DFT results

Task: estimate the r²SCANh result for As25Ga25SbTl (R3).
Answer: min. optical phonon freq. (Γ point) 50 cm⁻¹ and highest Γ-point phonon frequency without LO–TO splitting 273 cm⁻¹

Task: estimate the r²SCAN+rVV10 result for Mg2SeTe (P-6m2).
Answer: theoretical density 4.57 g/cc, energy above the convex hull of competing phases 60 meV atom⁻¹ and cohesion energy 3.40 eV per atom

Q: What does DFT-r2SCAN give for the (001) surface of Mn3N (I4/mmm)?
A: The adsorption energy of intact H2O (r²SCAN) is -0.37 eV.

Task: estimate the DFT-r2SCAN result for LaPd6Sn (Fm-3m).
Answer: bulk elastic modulus 140 GPa

Task: estimate the HSEsol result for calcium ferrite-type MgAl2O4 (Pnma).
Answer: high-frequency dielectric constant 3.07, min. optical phonon freq. (Γ point) 119 cm⁻¹ and highest zone-centre phonon wavenumber with the longitudinal-optical (LO) correction 918 cm⁻¹
Measurements on MgAl2O4 (Fd-3m) find an electronic permittivity of 2.95 (square of refractive index, labelled sodium D line).

Task: estimate the DFT-r2SCAN result for intermetallic TaWMoRe (F-43m).
Answer: magnetic moment per atom 0.00 μ_B/atom

Q: What does r²SCAN+rVV10 give for Ba2Ge3Si (Pnma)?
A: The average volume per atom is 29.7 A^3/atom.

Q: What does DFT-r2SCAN give for mercury nickel oxide (Hg2Ni2O7) (Fd-3m)?
A: The theoretical density is 8.92 g/cc, the cohesion energy is 3.23 eV per atom and the DOS(EF) is 0.341 per eV per atom.